{"formula": "monoclinic LiGaVO4", "sg": "C2/m", "xc": "r2SCAN+U", "magnetic moment per atom [μB/atom]": 0.14}
{"formula": "monoclinic BaAg2Bi2O6", "sg": "C2/m", "xc": "DFT (r2SCAN)", "4d-projected local density of states at the Fermi level per eV per silver atom": 0.009, "5d-projected local density of states at the Fermi level per eV per barium atom": 0.010, "6s-projected local density of states at the Fermi level per eV per bismuth atom": 0.052, "6p-projected local density of states at the Fermi level per eV per bismuth atom": 0.006, "2p-projected local density of states at the Fermi level per eV per oxygen atom": 0.050}